First-principles data

Calculations on Ti5B3Si2 (space group C2/m, monoclinic) with r2SCAN yield a cell length a of 5.445 angstrom, a cell parameter along the b axis of 3.150 angstrom, a unit cell dimension c of 15.77 angstrom, a theoretical density of 4.052 g/cm³, a nearest-neighbor distance averaged over all atoms of 2.303 angstrom and an avg. distance from B to its 6 NNs of 2.218 angstrom.
With r2SCAN, we obtain for the (001) surface of SnF3 (space group Fm-3m) (8.7 Å film) an electron affinity (EA) of 3.96 eV.
Calculations on iridium-site platinum (PtIr) in CaIrO3 (space group P6322, hexagonal) (on 1 of 6 sublattice sites) with r2SCAN+rVV10 yield an energy of substitution of 0.57 eV.
With HSE06, we obtain for RuCoNi2(11-20) (space group R-3m, rhombohedral) (film thickness 6.3 Å) (remark: doubtful: it includes the strain energy of another functional's geometry) a surface formation energy of 1.55 J m⁻².
With v2-sregTM, we obtain for neutral interstitial zinc (Zn_i) in Ba2SrZn (space group P4/mmm, tetragonal) (32-atom simulation cell) an average DOS within approximately ±0.4 eV of the Fermi level of 1.133 states/eV per atom.
Calculations on neutral hydrogen in an interstitial position (H_i) in SrIrCoO6 (space group P312, trigonal) (27-atom simulation cell) with r2SCAN (remark: doubtful) yield an average DOS within approximately ±0.4 eV of the Fermi level of 0.404 states/eV per atom, an electron spin polarization in an energy window around EF of 15.20 %, a total spin magnetic moment of the cell of 0.983 μB and a largest local magnetic moment (spin contribution) of 1.065 μB.
Calculations on Pt substituting for Ni in PdNiGe (space group P4/nmm) (1 in 8) with vdW-DF yield an average DOS within approximately ±0.4 eV of the Fermi level of 0.234 states/eV per atom.
With r2SCAN, we obtain for calcium-site hafnium (HfCa) in CaMg3 (space group P63/mmc, hexagonal) (on 1 of 12 sublattice sites) an energy of substitution of 1.08 eV.
With PBEsol, we obtain for vanadium-site molybdenum (Mo_V) in Nb2V3Al (space group R-3m, rhombohedral) (on 1 of 12 sublattice sites) an energy of substitution of -0.19 eV.
With r2SCAN, we obtain for Co3PdNi2(110) (space group P4/mmm, tetragonal) (film thickness 5.3 Å) a nearest-neighbor distance averaged over all atoms of 2.461 angstrom, a film thickness measured between the outermost atomic centers of 3.984 angstrom and a separation of the closest pair of atoms of 2.408 angstrom.
With BEEF-vdW, we obtain for PtNi3(11-20) (space group R-3m, rhombohedral) (film thickness 7.8 Å) a workfunction of 4.96 eV.
With LDA, we obtain for indium-site titanium (Ti_In) in wolframite-type InVO4 (space group P2/c, monoclinic) (on 1 of 4 sublattice sites) (remark: doubtful: it includes the strain energy of another functional's geometry) an energy of substitution of -4.01 eV.
Calculations on HfP2O6F2 (space group P-3m1, trigonal) with r2SCAN+D3(BJ) yield a formation enthalpy of -3.06 eV per atom.
With PBEsol, we obtain for ordered In0.5GaAl0.5O3 (space group C2/c, monoclinic) an average electron effective mass of 0.26 m_0.
With HSE06+D3, we obtain for a freestanding sheet of TiCl2 (space group Fmm2, orthorhombic) (2-layer stack) a calculated smallest valence-to-conduction band gap at the same k-point of 1.630 eV.
Calculations on Hf2SnS2Se4 (space group Cm, monoclinic) with N12 yield a calculated energy gap of 0.32 eV.